DFT results

PW91 run on MgCd2ZnTe4 in Cm, (010) surface, 6.9 Å film finished: IP = 5.41 eV
DFT-PBEsol run on niobium monoarsenide in I41md, tetragonal, titanium replacing niobium (Ti(Nb)), 1 in 18 finished: lattice parameter a = 3.434 Å, c-axis lattice parameter = 11.62 Å, average distance from the impurity site to the 6 nearest atoms = 2.583 Å, per-atom volume change ΔV/V0 = -0.134 %
DFT-PBE run on VAlO3(0001) in R-3, rhombohedral, 4.5 Å film finished: electronic DOS in a window of about ±0.2 eV centered on the Fermi energy = 0.898 states/eV per atom, spin polarization near the Fermi level = 100 %, highest spin magnetic moment among all atomic sites = 1.943 Bohr magnetons
DFT-PBE run on rubidium auride(110) in Pm-3m, cubic, 8.9 Å film finished: EA = 2.80 eV
DFT-PBEsol run on MnS2 in Pa-3, (001) surface, 5.4 Å film finished: ⟨dNN⟩ = 2.212 Å, extent of the slab's atomic coordinates along the surface normal = 4.249 Å, minimum distance between any two atoms = 2.206 Å
WC run on CdI2-type hafnium(IV) selenide, two-dimensional (2D) nanosheet, 3 layers finished: IP = 5.51 eV
DFT-r2SCAN run on α-WB in I41/amd, (110) surface, 6.6 Å film finished: electronic DOS in a window of about ±0.4 eV centered on the Fermi energy = 0.412 states/eV per atom
DFT (LDA) run on layered LiTiO2(11-20), 7.2 Å film finished: calculated bandgap energy = 0.00 eV
DFT-HSE06 run on Sb6SeTe8 in P1, triclinic, neutral antimony-site vacancy (V(Sb)) (site 1 of 6), 30-atom cell (remark: doubtful) finished: net spin magnetic moment per cell = 0.007 Bohr magnetons, highest spin magnetic moment among all atomic sites = 0.003 Bohr magnetons
WC run on Cu in Fm-3m, neutral H interstitial, 27-atom cell finished: electronic DOS in a window of about ±0.4 eV centered on the Fermi energy = 0.285 states/eV per atom
DFT-PBEsol run on Zr2HfGeO8 in I-4 finished: highest zone-center phonon frequency of the computed cell = 735.9 cm^-1, ΔE_mix vs. I41/a ZrGeO4 and I41/a ZrHfO4 = -11.19 meV atom⁻¹
DFT-PBEsol run on tantalum digermanide, (0001) slab, about 11 Å thick, with Al for the outermost Ge finished: electronic DOS in a window of about ±0.2 eV centered on the Fermi energy = 0.561 states/eV per atom